| crystal | space group | method | bulk modulus K [GPa] |
|---|---|---|---|
| BaLa3Pd | Pm-3m | DFT (LDA) | 37 |